{"formula": "HfTiSn2O6", "sg": "R3", "xc": "HSE06", "magnetic moment [μB per atom]": 0.00}